Calculated properties

[r²SCAN + SOC] PdSe (No. 84), r²SCAN geometry (remark: its Fermi surface is small, so slight doping could change this greatly; it has a gap, or nearly one, in some functional, so may be no metal): resistivity–mean free path product for transport along a, constant-λ approximation = 476 ×10⁻¹⁶ Ω m², (ρ₀λ)_c, constant mean free path = 419 ×10⁻¹⁶ Ω m², resistivity-mean free path product ρλ in the constant-λ approximation (from the orientationally averaged conductivity) = 456 ×10⁻¹⁶ Ω m²
[r²SCAN + SOC] Cu₂InZr (No. 225), r²SCAN geometry: ρ₀λ product (constant mean free path approximation) = 13.1 ×10⁻¹⁶ Ω m²